According to r²SCAN, Ga at the Σ3 (111)[1-10] symmetric tilt grain boundary in bcc Mo (one solute atom per 0.69 nm²) (remark: not checked against measurements) has a free-surface segregation energy from a substitutional site in bulk Mo (negative if bound) (solute left where the cleavage finds it) of -0.64 eV.

According to r²SCAN, Ru solute atom at a CSL interface of Mo(110) and Ti(0001) (area per solute 1.05 nm², surface cell ratio 15:14, relative rotation 0.4°, residual Ti strain 1.4% / -0.6%) (remark: not checked against measurements; an idealized interface, with no sites tried inside the Ti; the partner has distorted; may depend strongly on the coverage; a lower, rearranged form isn't counted; the host has moments that may be an artifact) has a free-surface segregation energy from a substitutional site in bulk Mo (negative if bound) (solute on the Ti fracture surface) of -0.75 eV.